Simulation summary

HfO2 (Pca21), Zr on Hf's site next to a vacancy of O, charge -1, spin 1/2, on the O site with 4 Hf at a mean 2.18 Å, about C1 symmetry, nucleus: O with 3 Hf at 2.11 to 2.22 Å and 1 Zr at 2.16 Å, 2.16 Å from the atom with the most spin by DFT-HSE06 (remark: the electron may be partly the host's own) -> ¹⁷O Fermi contact term -3.30 MHz, ¹⁷O anisotropic HFCC A_aniso (A∥ = A_iso + 2A_aniso) -2.64 MHz, ¹⁷O NQCC -1.42 MHz, asymmetry parameter η 0.53, local spin population from Voronoi analysis 0.041 electrons, Np↑ − Np↓ in the atom's PAW sphere 0.004 electrons
ZnTe (zinc telluride), Al incorporated on the Zn sublattice (Al_Zn), defect charge of +1 by DFT-PBEsol -> Al–Te distance to the 4 nearest Te neighbors 2.64 Å, Al–Te bond-stretching force constant (4 nearest Te neighbours) 4.9 eV/Å²
vacuum-separated Hf0.5Zr0.5O2 (100) slab containing 6 cation planes and constructed from the antipolar orthorhombic structure (space group Pbca), cations ordered in alternating Hf and Zr planes, 1 NH3 added to each face of the 27 Å² surface cell, Miller indices for a 10.0 × 5.2 × 5.1 Å cell by r²SCAN+rVV10 (remark: the same calculation in HSE06 missed its lab check; sensitive to the arrangement of H; the k-mesh can miss a band edge) -> depth of the bulk valence band maximum below the average of the two surface vacuum levels 5.78 eV
regular Si–Si bond with a single additional H atom, near the SiO2/Si-strained Si0.75Ge0.25(001) interface, distance from interface 1 into the Si0.75Ge0.25: 1.6 Å by DFT-r2SCAN (remark: one site in one model; shallow levels aren't counted; its depth differs with its charge) -> stable charge state at the VBM of Si0.75Ge0.25 1 e, thermodynamically stable charge state at EF = E_CBM in Si0.75Ge0.25 -1 e
amorphous Ga-Zn-O with Ga:Zn = 1:1, Zn atom (bonded to 5 O; 3.70 Å from the defect) at an O vacancy with one H 2.2 Å away (charge -1; as H on metal; the missing O was bonded to 1 Ga and 3 Zn; the metals nearest to the vacant site are Ga at 1.5 Å, Zn at 1.7 Å, Zn at 1.8 Å, Zn at 2.0 Å and Ga at 3.3 Å) by DFT-r2SCAN (remark: such values missed their lab check; a learned potential made the glass; metals trap two of the electrons) -> C_Q (e²qQ/h) of ⁶⁷Zn -18.0 MHz, electric field gradient asymmetry parameter 0.32
Nb (Im-3m), Li on Nb's site by DFT-PBEsol (remark: a doubtful electronic state; this method missed its lab check) -> V_rel -2.9 Å^3
TiN (titanium nitride) (Fm-3m, no. 225), ordered alloy formed by replacing 1 out of every 8 N atoms with Si, neutral Ti8N7Si cell of symmetry Fm-3m, in tension along [100], other stresses relaxed by RPBE -> true stress in tension at 1% strain 3.94 GPa, true stress in tension at 2.5% strain 9.04 GPa, true stress in tension at 5% strain 15.7 GPa, true stress in tension at 7.5% strain 20.3 GPa, true stress in tension at 10% strain 23.2 GPa, true stress in tension at 12.5% strain 24.4 GPa
Ir(111)-(2×2) with 0.25 ML of O in fcc sites, O atom (in C3CoNO4; bonded to C; O-C 1.17 Å) of reacted Co(CO)3(NO) (split into C2CoNO3 (on Ir) and CO (on Ir and O)), areal coverage of 0.98 per square nanometer by r²SCAN ΔSCF on r²SCAN+rVV10 geometries (remark: not checked against measurements; other products may be lower) -> O 1s BE shift (after adding the work function of the surface without adsorbates, reference: O attached to C in Co(CO)3(NO) vapor) -3.37 eV, O 1s BE shift, initial-state part (adsorbate-free surface WF added, reference: O bonded to C in gas-phase Co(CO)3(NO)) -0.48 eV, O 1s BE shift due to final-state effects, referenced to O bound to C in Co(CO)3(NO) vapor (WF of the adsorbate-free surface added to the BE) -2.89 eV
adsorbate-free Cu(100), reaction Ti(NMe2)4 → Ti(NMe2)3* + NMe2* (dissociative adsorption), A = 1.01 nm² per surface cell by r²SCAN+rVV10 -> ZPE contribution to the adsorption energy of the precursor state before reaction 0.00 eV, zero-point vibrational energy (ZPVE) correction to the reaction energy of the product relative to the separated reactants -0.02 eV
decomposition step of surface-bound cyclic C(CHCH2)CHCHCHCH to cyclic C(CHCH)CHCHCHCH plus adsorbed H on Al/Ru-terminated RuAl(110) by optB88-vdW//rev-vdW-DF2 (remark: not checked against measurements) -> reaction energy with each species adsorbed separately -0.18 eV
cluster of 5 Al atoms on a MoSe2 monolayer, lowest-energy 2D structure, lying flat by r²SCAN+rVV10 -> shortest Al-Al internuclear distance in the cluster 2.58 Å, distance to the nearest surface Se atom 2.50 Å, net atomic charge summed over the cluster, Bader method 1.30 e, net spin magnetization of the cluster by Hirshfeld partitioning 0.3 Bohr magnetons, cluster adhesion energy referenced to the unrelaxed gas-phase cluster in its supported shape (positive means bound) 1.81 eV
beta-gallium oxide (C2/m, no. 12), interstitial Fe atom (Fe_i), q = +3, S = 5/2, without phonon–carrier scattering, n_def = 1×10²⁰ cm⁻³ by PBEsol (partly with r²SCAN force constants) + T-matrix and Boltzmann transport (remark: the same calculation in r2SCAN missed its lab check on dopants that give free carriers; the defect's scattering is probably a little low; leaves out scattering by the defect's spin or reorientation; rough, as a distortion around the defect is nearly unstable) -> average phonon-defect scattering rate at 1.5 THz due to force-constant changes only 33 ns⁻¹, average phonon-defect scattering rate at 2 THz due to force-constant changes only 200 ns⁻¹, average phonon-defect scattering rate at 3 THz due to force-constant changes only 180 ns⁻¹, average phonon-defect scattering rate at 4 THz due to force-constant changes only 160 ns⁻¹, average phonon-defect scattering rate at 6 THz due to force-constant changes only 200 ns⁻¹
CHCCCH adsorbate on Rh(100) by detailed balance with unit sticking on optB88-vdW//rev-vdW-DF2 (remark: the same calculation in rev-vdW-DF2 missed its lab check on binding energies) -> log₁₀ of the desorption rate coefficient in s⁻¹ at 200 °C -32.2, log₁₀ of the desorption rate coefficient in s⁻¹ at 300 °C -23.4, log₁₀ of the desorption rate coefficient in s⁻¹ at 400 °C -17.3
MoCl4* → MoCl3* + Cl* on Mo(110) already carrying 14.3 × 10¹⁴ Al adatoms/cm², in-plane cell area 1.12 nm² by RPBE//rev-vdW-DF2 (remark: further bonds break past the saddle) -> ETS relative to the gas-phase reactant -1.54 eV, TS energy shift, covered minus clean surface, gas-referenced 1.89 eV
α-cristobalite SiO2 cut along the (101) plane and hydroxylated to 4.9 Q³ Si–OH groups per nm², etch step (*O)3Si(NH2) + HF(g) + H2O(g) → (*O)3SiF + H2O(g) + NH3(g) (HF replacing NH2, with H2O as the proton's relay), simulation cell of 1.63 nm² by transition-state theory on HSE06-D3(BJ)//r²SCAN+rVV10 with a CCSD(T) cluster correction (remark: r2SCAN+rVV10 missed its lab check on barriers; a higher saddle may lie on the way; a proton is already shared or passed in the adsorbed state; other bonds change too) -> log base 10 of the per-second reaction rate constant of the adsorbed species at 25 °C -3.0, log base 10 of the per-second reaction rate constant of the adsorbed species at 250 °C 3.5
gaseous AlH2(hmds), name: (bis(trimethylsilyl)amido)dihydridoaluminium by binary-encounter-Bethe (BEB) theory on G0W0 levels//ωB97X-D3(BJ) (remark: not checked against measurements) -> Maxwellian electron-impact ionization rate coefficient at Te = 2 eV 7.2e-16 m³/s, Maxwellian electron-impact ionization rate coefficient at Te = 3 eV 6.3e-15 m³/s, Maxwellian electron-impact ionization rate coefficient at Te = 5 eV 4.4e-14 m³/s, Maxwellian electron-impact ionization rate coefficient at Te = 10 eV 2.3e-13 m³/s
OH–Si(111) with one OH on every atop site, band of the O-H stretch of hydrogen-bonded OH bonded to Si (2 modes per cell) at the reacting site after the step O-H* + MoO2Cl2 → O-MoO2Cl* + HCl, in-plane cell area of 1.2 nm² by r²SCAN+rVV10 (remark: not checked against measurements; an idealized termination; the product may have lower forms) -> per-cell infrared absorption intensity for light polarized normal to the surface 100 km/mol
ferroelectric Pca2_1 Hf0.5Zr0.5O2(001) film sandwiched between Ti-terminated TiN(111) electrodes under short-circuit conditions, 8 cation planes thick, ordered alloy, rock-salt TiN strained to fit the film, abrupt single-domain model, polarization counted from cubic fluorite, with 1/2 O removed and 1/2 F added for each outermost cation at its top interface, at the bottom electrode by spin-polarized r²SCAN+rVV10 on geometries relaxed without spin (remark: the same calculation in r2SCAN+rVV10 missed its lab check; includes any change in the interface's bonding) -> change in the interfacial barrier EC − EF on ferroelectric switching (P away from minus toward the electrode) 0.47 eV
Al(iPr-amd)I2 adsorbed on Al/Cu-terminated θ-CuAl2(101), iPr-amd: N,N'-diisopropylacetamidinate by detailed balance with unit sticking on optB88-vdW//rev-vdW-DF2 (remark: the same calculation in rev-vdW-DF2 missed its lab check on binding energies; some starts fell apart, so it may be short-lived) -> log₁₀ of the desorption rate coefficient in s⁻¹ at 200 °C 5.3, log₁₀ of the desorption rate coefficient in s⁻¹ at 300 °C 7.8, log₁₀ of the desorption rate coefficient in s⁻¹ at 400 °C 9.6
c-Si (Fd-3m) containing 1.5×10²¹ Mn atoms per cm³ on lattice sites (3.12 at.%), neutral dopants in a periodic supercell, undoped r2SCAN lattice parameters, without SOC by HSE06 on r²SCAN geometries (remark: not checked against measurements; its carriers are neither clearly free nor bound; the valence band edge is ill-defined) -> E − E_VBM of the second-lowest minority-spin Mn d level in the conduction band, band average 3.56 eV, E_min − E_VBM of the second-lowest minority-spin Mn d level in the conduction band 3.54 eV, top of the second-lowest minority-spin d level of Mn in the conduction band relative to EV 3.59 eV, occupation of the second-lowest Mn-d state within the conduction band (minority-spin channel) 0.0 %, Mn weight of the second-lowest minority-spin Mn d state in the conduction band 58 %
amorphous InGaZnO4 with an amorphous Al2O3 overlayer, added In atom (bonded to 5 O at 2.01 to 2.13 Å; 5.1 Å into the amorphous Al2O3 from the interface) at In on Al's site (charge 0; 5.1 Å into the amorphous Al2O3 from the interface) in a stack by PBEsol ΔSCF on HSE06 geometries (remark: atoms' shifts narrowly missed their lab check; one small model of the interface) -> difference of the In 3d binding energy from that of gaseous InCl3 (the solid's counted on a scale that puts the mean O 1s line of the amorphous Al2O3 at 531 eV, and the gas's from the vacuum level) -8.90 eV
4H-silicon carbide (P63mc, no. 186), S–Si complex (S_C–Si_C), 4H polytype, charge +2, C1 symmetry, local vibrational mode: the 3rd highest of 3, mainly a stretch of Si-Si, in a phonon gap by DFT-r2SCAN -> kinetic energy distribution (KED) fraction for the Si atom in the defect 0.33, proportion of the vibrational mode's kinetic energy localised on one silicon atom 2.15 Å from the defect's silicon 0.27, proportion of the vibrational mode's kinetic energy localised on one silicon atom 2.13 Å from the defect's silicon 0.12, angle between the c axis and the displacement of the defect Si atom 84 degrees
hydrolytic Si–O bond scission by water alone in aqueous Si(OH)3-OAl(OH)2(H2O) (a molecular model of aluminum silicate), associative pathway in pure water, 3 extra explicit H2O by r²SCAN-D4/SMD//B3LYP-D4 (remark: this method missed its lab check; includes the metal's uptake of water; the metal may hold too few waters; forms with a further bridge, which can be much lower, were left out) -> Gibbs free energy of the second transition state (H transfer) relative to the separated reactants at 25 °C 41.0 kJ/mol
bare (10-10) surface of GaN, band of the antisymmetric Ga-N stretch of N bonded to three Ga and Mo (mixed with the Ga-N stretch of N bonded to three Ga and Mo; the 2nd highest in wavenumber of 3 such; one mode per cell) at the reacting site after the step MoO2Cl2 → MoO2Cl* + Cl*, in-plane cell area of 1.0 nm² by r²SCAN+rVV10 (remark: the product may have lower forms) -> harmonic wavenumber 544 cm⁻¹
CdCl2 on HfSe2 in antiparallel AbC CbA stacking, stacking listed bottom to top, anions in uppercase, layers strained to a common in-plane lattice constant by HSE06-D3(BJ) on r²SCAN+rVV10 geometries (remark: not checked against measurements; sensitive to the layer spacing, which this method didn't relax) -> total energy relative to the AbC AcB stacking 90.65 meV per unit cell
near-interface O vacancy in SiO2/Ge(001), a-SiO2 side, 5.3 Å from interface 2, site with 2 Si nearest neighbors by DFT-HSE06 (remark: one site in one model; one charge is only metastable; this method missed its lab check) -> +2/+1 CTL with respect to the VBM of Ge -0.68 eV, (+2/+1) charge transition level below the CBM of Ge 1.34 eV, Fermi level above the amorphous SiO2 VBM at which charge states +2 and +1 have equal formation energy 2.93 eV, energy from the +2/+1 transition level up to the amorphous SiO2 CBM 4.54 eV, +2/0 CTL with respect to the VBM of Ge -1.83 eV, (+2/0) charge transition level below the CBM of Ge 2.50 eV
Ge (germanium), substitutional Pd atom (Pd_Ge), charge-state-specific ground-state geometry by DFT-r2SCAN (remark: the spin is unsure) -> (+/0) thermodynamic transition level above the valence band edge 0.02 eV, linear pressure coefficient of ε(+1/0) − E_VBM -8 meV/GPa, ∂(E_CBM − ε(+1/0))/∂P 54 meV/GPa
[Ge(C2H3O2)2(OH)4]2- (solvent: water), octahedral, singlet, ligand bound by 2 carboxyl O; ligand, in any protonation state: acetate by B3LYP-D4/C-PCM with 12 explicit outer waters -> Ge–O(ligand carboxyl) bond distance (mean) 2.040 Å, ⟨r(Ge–OOH)⟩ 1.871 Å, number of solute–H···OH₂ hydrogen bonds to the outer waters 2, nHB accepted from outer-shell waters 10
formation of Al(OH)2(NH2)(H2O) and AlF2Cl(H2O) from HCl and Al(OH)2(NHAlF2(H2O))(H2O) in aqueous solution, 1 mol dm⁻³ in pure water, undissociated forms, no explicit solvent by r²SCAN-D4/SMD//B3LYP-D4 (remark: checked against only a few measurements) -> change in Gibbs energy on reaction at 25 °C -58.2 kJ/mol
hexagonal boron nitride, C–Mg complex (C_B–Mg_B), at the measured lattice, charge -1, spin 1/2, about C1 symmetry, nucleus: N with 1 C at 1.41 Å and 2 B at 1.43 to 1.46 Å, 1.41 Å from the atom with the most spin by DFT-HSE06 (remark: this charge is never the stable one) -> ¹⁴N A-tensor eigenvalue of smallest magnitude -2.67 MHz, intermediate-magnitude principal value of the ¹⁴N hyperfine tensor -4.53 MHz, principal ¹⁴N hyperfine coupling constant of largest magnitude -4.69 MHz, core contribution to A_iso(¹⁴N) 0.40 MHz
zinc-blende GaP (F-43m), Mg on Ga's site next to a vacancy of P, charge -1, spin 1/2, about Cs symmetry, nucleus: Ga with 3 P at 2.38 to 2.41 Å, with the most spin by DFT-HSE06 -> local spin population from Voronoi analysis 0.374 electrons, integrated s spin density inside the atomic PAW sphere 0.117 electrons, Np↑ − Np↓ in the atom's PAW sphere 0.179 electrons, d-orbital spin population in the atom's PAW sphere 0.001 electrons
β-Si3N4(0001) with 6.0 NH2 and 6.0 NH per nm², band of the N-H stretch of weakly hydrogen-bonded NH bonded to two Si (one mode per cell) at the reacting site after the step N-H* + SiHCl3 → N-SiHCl2* + HCl, 1.5 nm² cell by rev-vdW-DF2 (remark: such values missed their lab check in r2SCAN+rVV10; the product may have lower forms) -> harmonic wavenumber 3360 cm⁻¹